Simulation summary

| Crystal | Space group | System | Method | Remark | E_f [eV/atom] | measured |
|---|---|---|---|---|---|---|
| MoAsP | Cm, monoclinic | - | optB88-vdW | doubtful: it includes the strain energy of another functional's geometry | -0.30 | - |
| Cr2WNbN2 | P4mm, tetragonal | - | LDA | doubtful: it includes the strain energy of another functional's geometry | -0.67 | - |
| B1 zirconium carbide | - | - | WC | doubtful: it includes the strain energy of another functional's geometry | -0.95 | formation enthalpy = -197 kJ/mol (cubic) |
| Ni2CoAl6 | P-31m, trigonal | - | AM05 | doubtful: it includes the strain energy of another functional's geometry | -0.25 | - |
| Cd2Zn3S3Se2 | Cm, monoclinic | - | r2SCAN | - | -0.87 | - |
| Ga2InAl7As4Sb6 | Pm, monoclinic | - | PBE | doubtful: it includes the strain energy of another functional's geometry | -0.25 | - |
| Li2AgP | P63/mmc | - | PET-OMAD-S (machine-learned potential) | - | -0.51 | - |
| CrBr3 (chromium tribromide) | - | freestanding sheet | PBEsol | - | -0.93 | - |
| ZrGeO4 (zirconium germanate) | Cmmm, orthorhombic | - | PBEsol | - | -2.54 | - |
| Fe2SeO6 | P42/mnm, tetragonal | - | PBEsol | not the ground state | -1.05 | - |
| NbSSe | R3m | sheet, 1 layer | MS2 | doubtful: it includes the strain energy of another functional's geometry | -1.01 | - |
| HfTi3 | Imm2 | - | WC | doubtful: it includes the strain energy of another functional's geometry | 0.04 | - |
| half-Heusler niobium iron antimonide | - | - | r²SCAN+rVV10 | - | -0.27 | - |
| ZrHfBr2Cl6 | P1, triclinic | - | PW91 | doubtful: it includes the strain energy of another functional's geometry | -1.81 | - |
| GaAl4P5 | I-4 | - | r2SCAN | doubtful: it includes the strain energy of another functional's geometry | -0.70 | - |
| MoWO4 | Cm, monoclinic | - | PBE+D3(BJ) | - | -1.91 | - |
| Al2AsSb | R3m, rhombohedral | - | PBEsol | - | -0.23 | - |
| RuFe | P4/mmm, tetragonal | - | RPBE | doubtful: it includes the strain energy of another functional's geometry | 0.24 | - |
| SnSi5C6 | Pm, monoclinic | - | LAK | doubtful: it includes the strain energy of another functional's geometry | -0.03 | - |
| NbTaY2O8 | P1, triclinic | - | PBEsol | - | -3.27 | - |
| SnTiCa2O6 | P4/mmm, tetragonal | - | PBEsol | - | -2.69 | - |
| Ti3CN2 | Immm, orthorhombic | - | WC | doubtful: it includes the strain energy of another functional's geometry | -1.81 | - |
| CsPbBr3 (cesium lead bromide) | Amm2, orthorhombic | - | PET-MAD-S 1.6 (machine-learned potential) | - | -1.62 | - |
| LiNaS2 | C2/m, monoclinic | - | LDA | doubtful: it includes the strain energy of another functional's geometry | -1.05 | - |
| zinc-blende SiGe | - | - | PET-OMat-S (machine-learned potential) | - | 0.03 | - |
| HfTiBr5Cl3 | P1 | - | PBE+D3(BJ) | - | -1.64 | - |
| NiCo4Fe3 | Amm2, orthorhombic | - | PBE | doubtful: it includes the strain energy of another functional's geometry | 0.06 | - |
| In2SeS | P-3m1 | - | PBE+D3(BJ)-ATM | - | -0.53 | - |
| Zn5S4Te | I-4m2 | - | PBE | doubtful: it includes the strain energy of another functional's geometry | -0.72 | - |
| wurtzite zinc telluride | - | - | RPBE+D3 | doubtful: it includes the strain energy of another functional's geometry | -0.40 | ZnTe (cubic, F-43m): formation enthalpy = -120 kJ/mol |
| Sr3CaZn2N4 | Amm2 | - | r2SCAN | doubtful: it includes the strain energy of another functional's geometry | -0.76 | - |
| wurtzite InN | P63mc | - | PBE+D4 | doubtful: it includes the strain energy of another functional's geometry | -0.03 | formation enthalpy = -19.3 kJ/mol (wurtzite) |